DFT-PBEsol gives zinc-site copper in barium iridium zinc nitride (Ba2IrZnN) (#123) (Cu doping level: 16.7%) a density of states N(E) averaged over approximately E_F ± 0.4 eV of 0.500 states/eV per atom. vdW-DF-cx gives titanium-site scandium in CdI2-type TiTe2 (1 in every 9 substituted) (remark: doubtful: it includes the strain energy of another functional's geometry) an energy of substitution of -0.89 eV. PET-OMat-S (machine-learned potential) gives selenium-site antimony in CaSeO3 (#14) (1 in every 8 substituted) an energy of substitution of 0.25 eV. DFT-PBEsol predicts that rubidium-site cesium in perovskite RbUO3 (1 in every 7 substituted) has a net spin magnetic moment per cell of 7 μB and a maximum local spin moment of 0.854 μB. r²SCAN+SOC gives Sr substituting for La in LaCo4B4 (P42/n) (1 in 4) a density of states N(E) averaged over approximately E_F ± 0.4 eV of 0.495 states/eV per atom. r²SCAN+rVV10 predicts that the (10-10) surface of ScAl2 (P63/mmc) (13.8 Å film) has a density of states N(E) averaged over approximately E_F ± 0.2 eV of 0.647 states/eV per atom. mBEEF predicts that ordered GeSe0.5Te0.5 (#26) has a calculated E_g of 0.77 eV. DFT-r2SCAN predicts that Mg substituting for In in La4InGa2 (R-3m) (1 in 4) has a density of states N(E) averaged over approximately E_F ± 0.4 eV of 0.878 states/eV per atom. DFT-PBEsol gives a neutral O vacancy (site 4 of 4) in Eu3GaO6 (Cmc21) (40-atom cell, from the pure elements) an energy of formation of 2.31 eV. BEEF-vdW gives a (010)-oriented surface of hafnium zirconium cobalt silicide (HfZrCoSi2) (#12) (thickness t = 5.8 Å) a density of states N(E) averaged over approximately E_F ± 0.2 eV of 0.973 states/eV per atom. r²SCAN0 gives oxygen-site nitrogen in LuGaB2O6 (#148) (N doping level: 16.7%) a calculated max. energy gap near E_F of 4.170 eV, a calculated HOMO-LUMO energy gap ΔE_HL of 4.170 eV, a net spin magnetic moment per cell of 1 μB and a maximum local spin moment of 0.606 μB. DFT-HSE06 gives HfTiCu intermetallic (#129) a calculated E_g of 0.00 eV. DFT-HSE06 predicts that a (11-20)-oriented surface of Ru2CoNi intermetallic (#166) (thickness t = 7.8 Å) has a density of states N(E) averaged over approximately E_F ± 0.2 eV of 0.435 states/eV per atom, a spin polarisation in the vicinity of the Fermi level of -13.18 % and a maximum local spin moment of 2.282 μB. DFT-r2SCAN gives a neutral missing magnesium atom (next to 10 Mg and 2 Ni) in Mg14NiSn intermetallic (#187) (32-atom cell, μ_i = μ_i(pure element)) (remark: doubtful: it includes the strain energy of another functional's geometry) an energy of formation of 0.64 eV. r²SCAN+D3(BJ)-ATM predicts that the neutral sulfur self-interstitial in Cd6S5Se (#146) (24-atom cell, μ_i = μ_i(pure element)) has an energy of formation of 1.27 eV. DFT-HSE06 predicts that InB4P5 (#8) has a density of states N(E) averaged over approximately E_F ± 0.4 eV of 0.021 states/eV per atom. HSEsol gives a (010)-oriented surface of beryllium zinc selenide (Be2ZnSe3) (#9) (thickness t = 11.3 Å) an ionisation energy of 6.42 eV. DFT-r2SCAN predicts that Tl4C2SeS5 (C2) has a Tl2CS3–Tl2CSe3 mixing energy (C2/c endmembers as reference) of -2.026 meV/atom. DFT-r2SCAN predicts that a (100)-oriented surface of rubidium potassium technetium oxide (Rb2KTcO4) (#82) (thickness t = 9.5 Å) has an ionisation energy of 2.94 eV. r²SCAN+D3(BJ) predicts that In2Ga4Te5Se (#8) has a heat of formation of -0.45 eV atom⁻¹. DFT-HSE06 gives a neutral missing sulfur atom (site 5 of 6) in ordered Cd0.625Zn0.375S0.75Te0.25 (#160) (48-atom cell, μ_i = μ_i(pure element)) (remark: doubtful: it includes the strain energy of another functional's geometry) an energy of formation of 2.67 eV. HSE12s predicts that Ca3InO (Pm-3m) has a calculated E_g of 0.00 eV. DFT-HSE06 predicts that a (010)-oriented surface of Ca3Co4Ga2 intermetallic (#12) (thickness t = 4.1 Å) (remark: doubtful: it includes the strain energy of another functional's geometry) has a surface energy γ of 0.79 J/m^2. DFT-r2SCAN predicts that a neutral missing iron atom (site 2 of 2) in HfFe6Zn6 intermetallic (#12) (calculated in a cell of 26 atoms) has a density of states N(E) averaged over approximately E_F ± 0.4 eV of 0.605 states/eV per atom, a spin polarisation in the vicinity of the Fermi level of -31.14 %, a net spin magnetic moment per cell of 25.79 μB and a maximum local spin moment of 2.771 μB. HISS gives a neutral scandium antisite on the ruthenium site in Sc3Ru3Ge2Si (#189) (calculated in a cell of 27 atoms) a density of states N(E) averaged over approximately E_F ± 0.4 eV of 0.204 states/eV per atom. DFT-r2SCAN predicts that ordered Al0.75Ga0.25Sb0.5As0.5 (#35) has a m_h* (harmonic average over directions) of 0.193 mₑ, a polycrystalline shear modulus in the Voigt-Reuss-Hill approximation of 38.37 GPa, a VRH-averaged elastic modulus E of 95.91 GPa, an Al3GaSb4–Al3GaAs4 mixing energy (P-43m endmembers as reference) of 38.63 meV/atom, a Poisson's ratio from the Hill-averaged bulk and shear moduli of 0.250 and an empirically predicted hardness H_V of 5.794 GPa. SCAN+rVV10 gives a neutral missing zinc atom (site 1 of 2) in ordered Cd0.25Zn0.75Te (#25) (32-atom cell, μ_i = μ_i(pure element)) (remark: doubtful: it includes the strain energy of another functional's geometry) an energy of formation of 2.28 eV. DFT-r2SCAN predicts that lead tin telluride (PbSnTe2) (#123) has a mean atomic volume of 33.6 Å³/atom. DFT-r2SCAN predicts that CdInSbSe (#160) has a mean atomic volume of 32.2 Å³/atom. HSE12s gives a neutral missing tantalum atom (site 2 of 2) in hafnium tantalum carbide (HfTa3C4) (#65) (calculated in a cell of 32 atoms) a density of states N(E) averaged over approximately E_F ± 0.4 eV of 0.191 states/eV per atom. DFT-PBEsol gives a (010)-oriented surface of Fe5PtPdNi3 intermetallic (#38) (thickness t = 7.2 Å) a ⟨d_NN⟩ of 2.454 angstrom, a film thickness (nucleus to nucleus) of 5.810 angstrom and a minimum nearest-neighbour distance of 2.360 angstrom. HISS+SOC gives a sheet of SnPtS3Se (#8) (2 layers thick) (remark: doubtful) an ionisation energy of 7.14 eV.